First-principles data

Crystal & System & Functional & Remark & Total electron-impact ionization cross section Q_ion(15 eV) [Å²] & Total electron-impact ionization cross section Q_ion(20 eV) [Å²] & Total electron-impact ionization cross section Q_ion(30 eV) [Å²] & Total electron-impact ionization cross section Q_ion(50 eV) [Å²] & Total electron-impact ionization cross section Q_ion(70 eV) [Å²] & Total electron-impact ionization cross section Q_ion(100 eV) [Å²] \\
\hline
gaseous CF3CF2CH3 & name: 1,1,1,2,2-pentafluoropropane & binary-encounter-Bethe (BEB) theory on G0W0 levels//ωB97X-D3(BJ) & not checked against measurements & 0.0715 & 1.39 & 4.85 & 8.85 & 10.6 & 11.3 \\